Computed values

SiH3F adsorbed on Mo(321) | optB88-vdW//rev-vdW-DF2 (remark: the same calculation in rev-vdW-DF2 missed its lab check on binding energies; some starts fell apart, so it may be short-lived) | ΔG of adsorption at 200 °C and a pressure of 10 Pa, harmonic adsorbate model -0.94 eV | ΔG of adsorption at 300 °C and a pressure of 10 Pa, harmonic adsorbate model -0.69 eV | ΔG of adsorption at 400 °C and a pressure of 10 Pa, harmonic adsorbate model -0.44 eV
SiBr$_3$CH$_3$ adsorbate on the silicon-terminated (111) face of TiSi$_2$ in the C54 structure | rev-vdW-DF2 (remark: this method missed its lab check on binding energies) | ΔG of adsorption at 200 °C and a pressure of 10 Pa, harmonic adsorbate model 0.83 eV | ΔG of adsorption at 300 °C and a pressure of 10 Pa, harmonic adsorbate model 1.09 eV | ΔG of adsorption at 400 °C and a pressure of 10 Pa, harmonic adsorbate model 1.34 eV
HI adsorbed on Ru(0001) | RPBE//rev-vdW-DF2 (remark: the same calculation in rev-vdW-DF2 missed its lab check on binding energies; some starts fell apart, so it may be short-lived) | ΔG of adsorption at 200 °C and a pressure of 10 Pa, harmonic adsorbate model 0.87 eV | ΔG of adsorption at 300 °C and a pressure of 10 Pa, harmonic adsorbate model 1.08 eV | ΔG of adsorption at 400 °C and a pressure of 10 Pa, harmonic adsorbate model 1.29 eV
H$_2$ adsorbate on Rh(111) | r2SCAN+rVV10//rev-vdW-DF2 (remark: the same calculation in rev-vdW-DF2 missed its lab check on binding energies; the slab's lower magnetic state isn't used) | ΔG of adsorption at 200 °C and a pressure of 10 Pa, harmonic adsorbate model 0.25 eV | ΔG of adsorption at 300 °C and a pressure of 10 Pa, harmonic adsorbate model 0.44 eV | ΔG of adsorption at 400 °C and a pressure of 10 Pa, harmonic adsorbate model 0.62 eV
SiBr3N(CH3)2 adsorbed on Si-terminated hexagonal MoSi2(10-11) | optB88-vdW//rev-vdW-DF2 (remark: the same calculation in rev-vdW-DF2 missed its lab check on binding energies) | ΔG of adsorption at 200 °C and a pressure of 10 Pa, harmonic adsorbate model 0.54 eV | ΔG of adsorption at 300 °C and a pressure of 10 Pa, harmonic adsorbate model 0.82 eV | ΔG of adsorption at 400 °C and a pressure of 10 Pa, harmonic adsorbate model 1.10 eV